Simulation summary

SOGGA gives tetragonal Ni2PtCo3Fe4 in P4mm, #99 (remark: doubtful: it includes the strain energy of another functional's geometry) a formation energy per atom of 0.0 eV atom⁻¹.
HSE06 predicts that a tetragonal Ir5VNb4(110) slab in P4/mmm, #123 (slab thickness = 6.0 Å) (remark: doubtful: it includes the strain energy of another functional's geometry) has a surface energy per unit area of 3.1 J/m².
r²SCAN predicts that tetragonal Mo2CaBaO8 in I-4, #82 has a formation energy per atom of -2.8 eV atom⁻¹.
rev-vdW-DF2 predicts that the Sb_Ta defect (site 2 of 2) in triclinic W3Ta2S8Se2 in P1, #1 (1 in every 4 substituted) (remark: doubtful: the average over energy may be far from the value at the Fermi level itself, and can even change the other way) has a D(E) averaged from about 0.4 eV below to about 0.4 eV above E_F of 0.267 states/eV per atom.
PBEsol predicts that the (110) surface of RuNi2Ga3 in P4/mmm (8.5 Å film) has a D(E) averaged from about 0.2 eV below to about 0.2 eV above E_F of 0.465 states/eV per atom.
PBEsol predicts that monoclinic In2La2Tl3RbO8 in C2/m, #12 (remark: doubtful: the cell and its end members may not have kept one structure) has a mixing enthalpy with respect to P2/m Rb2LaInO4 and P2/m Tl2LaInO4 of 0.319 meV per atom.
r2SCAN+SOC predicts that a triclinic GaPd8Te2(100) slab in P-1, #2 (slab thickness = 8.1 Å) (remark: doubtful: it includes the strain energy of another functional's geometry) has a surface energy per unit area of 1.0 J/m².
r²SCAN predicts that the neutral V_P defect (site 1 of 3) in orthorhombic In3P2As in Pmm2, #25 (pure-element reservoirs, 24-atom supercell) has a defect formation enthalpy ΔH_f of 2.8 eV.
PBEsol predicts that a trigonal AlMo2WN4(11-20) slab in P3m1, #156 (slab thickness = 7.4 Å) has an electron work function of 4.0 eV.
N12 gives the Os_Fe defect in tetragonal Ga2Pt4FeMn in P4/mmm, #123 (1 in every 4 substituted) a D(E) averaged from about 0.4 eV below to about 0.4 eV above E_F of 0.675 states/eV per atom, a DOS spin polarization near E_F of -38.28 %, a net magnetic moment of the simulation cell (spin only) of 26.33 μB and a largest local spin magnetic moment μ_spin of 3.576 μB.
OFR2 predicts that tetragonal InRh4Sr2As3 in P-4m2, #115 has a D(E) averaged from about 0.4 eV below to about 0.4 eV above E_F of 0.604 states/eV per atom.
PBEsol gives tetragonal PbAgCs2Br6 in I4/m, #87 a D(E) averaged from about 0.4 eV below to about 0.4 eV above E_F of 0.176 states/eV per atom, a Voigt–Reuss–Hill shear modulus of 10.50 GPa, a polycrystalline Young's modulus (Hill) of 27.92 GPa, an isotropic Poisson ratio (VRH) of 0.330, a polycrystalline P-wave velocity of 2.842 km s⁻¹ and an aggregate shear-wave velocity V_S of 1.432 km s⁻¹.
HSE12 predicts that orthorhombic Zn2Hg3Te5 in Imm2, #44 has a calculated direct band gap of 0.928 eV and a harmonic average of the effective mass of holes over crystal directions of 0.153 m₀.
PBEsol predicts that the Ba_W defect in hexagonal Al5W in P6322, #182 (1 in every 8 substituted) has a substitution energy of 5.2 eV.
HSE06 gives a triclinic BaSiTe3(100) slab in P-1, #2 (slab thickness = 22.6 Å) a calculated direct band gap of 1.825 eV.
PBEsol predicts that the neutral Ge_Si defect (site 3 of 5) in monoclinic Sn3Ge4Si5 in Pm, #6 (pure-element reservoirs, 24-atom supercell) has a defect formation enthalpy ΔH_f of -0.1 eV.
HSE06 predicts that the C_N defect in monoclinic Ni2CoMgN in P2/m, #10 (1 in every 6 substituted) (remark: doubtful: the cells may be in different spin or electronic states, so their differences needn't come from the stated change) has a D(E) averaged from about 0.4 eV below to about 0.4 eV above E_F of 0.214 states/eV per atom, a DOS spin polarization near E_F of -4.56 %, a net magnetic moment of the simulation cell (spin only) of 12.16 μB and a largest local spin magnetic moment μ_spin of 1.782 μB.
BEEF-vdW predicts that orthorhombic InSc3Mg in Cmcm, #63 (remark: doubtful: it includes the strain energy of another functional's geometry) has a formation energy per atom of -0.2 eV atom⁻¹.
r2SCAN+rVV10 gives a (11-20) slab of rhombohedral potassium hexafluoroiridate(V) in R-3m, #166 (slab thickness = 7.6 Å) a largest local spin magnetic moment μ_spin of 1.053 μB.
r²SCAN predicts that the neutral V_Cr defect in tetragonal Cr2La2CSi2 in I4/mmm, #139 (pure-element reservoirs, 35-atom supercell) has a defect formation enthalpy ΔH_f of 2.0 eV.
SCAN+rVV10 predicts that orthorhombic AlGa5P4Sb2 in Pmm2, #25 has a calculated largest energy gap near the Fermi level of 0.525 eV and a calculated energy separation between the highest filled and lowest empty states of 0.525 eV.
WC predicts that the (100) surface of Mg2HgZnS4 in I-42m (8.5 Å film) has a conduction band minimum below the vacuum level of 3.5 eV.
PBEsol predicts that HfAuCu4 in F-43m has a V/N of 13 Å³/atom.
HSE12 gives a hexagonal Bi2ZnSr6(10-10) slab in P-62m, #189 (slab thickness = 15.3 Å) a D(E) averaged from about 0.2 eV below to about 0.2 eV above E_F of 0.393 states/eV per atom.
PBEsol predicts that a monoclinic Sn3HgSbAs(001) slab in P21/m, #11 (slab thickness = 8.9 Å) has a calculated bandgap energy of 0.0 eV.
r2SCANh predicts that the Pt_Li defect in monoclinic RuLi2Na2O4 in C2/m, #12 (1 in every 6 substituted) (remark: not the ground state) has a calculated energy separation between the highest filled and lowest empty states of 0.692 eV, a net magnetic moment of the simulation cell (spin only) of 7 μB and a largest local spin magnetic moment μ_spin of 1.583 μB.
r²SCAN gives a V2CGe MAX phase(11-20) slab (slab thickness = 4.5 Å) a D(E) averaged from about 0.2 eV below to about 0.2 eV above E_F of 0.570 states/eV per atom.
PBEsol+DMFT gives the Pb_Mg defect in cubic Fe2Mg in Fd-3m, #227 (1 in every 8 substituted) a largest screened d-shell local moment in the paramagnetic phase of 1.422 μB and a largest instantaneous d-shell magnetic moment of 2.153 μB.
OFR2 predicts that MnCo3Se4 in P-43m has a D(E) averaged from about 0.4 eV below to about 0.4 eV above E_F of 0.980 states/eV per atom, a DOS spin polarization near E_F of -7.20 % and a largest local spin magnetic moment μ_spin of 3.768 μB.
SevenNet-0 (machine-learned potential) gives Sc3Hf5N8 in R-3m a C44 of 116.5 GPa, an isotropic Poisson ratio (VRH) of 0.317, a polycrystalline P-wave velocity of 6.071 km s⁻¹, an aggregate shear-wave velocity V_S of 3.141 km s⁻¹ and an elastic-constant Debye temperature T_D of 462.5 K.
LDA predicts that orthorhombic NbCuK2Se4 in Fddd, #70 (remark: doubtful: it includes the strain energy of another functional's geometry) has a formation energy per atom of -0.9 eV atom⁻¹.
r²SCAN gives a neutral Au vacancy in AuNbS3 in Cmcm (30-atom cell, from the pure elements) a defect formation enthalpy ΔH_f of 0.5 eV.